Simulation summary

[r²SCAN+rVV10 with HSE06 band edges] Fm-3m CsF(100) on I4/mmm Ba2ZrO4(001): VBM of CsF relative to Ba2ZrO4 = -2.80 eV, CBM of CsF relative to Ba2ZrO4 = -0.0639 eV
[r²SCAN+rVV10 with HSE06 band edges] orthorhombic CaSO4(010)/monoclinic BiVO4(010) junction: VBM of CaSO4 relative to BiVO4 = -0.719 eV, CBM of CaSO4 relative to BiVO4 = 4.36 eV
[r²SCAN+rVV10 with HSE06 band edges] cubic BeSe(110)/cubic ZrO2(110) junction, fit 3: VBM of BeSe relative to ZrO2 = 3.32 eV, CBM of BeSe relative to ZrO2 = 1.66 eV
[r²SCAN+rVV10 with HSE06 band edges] Fd-3m Si(110) on Fm-3m K2O(110), fit 3: VBM of Si relative to K2O = 2.32 eV, CBM of Si relative to K2O = 0.219 eV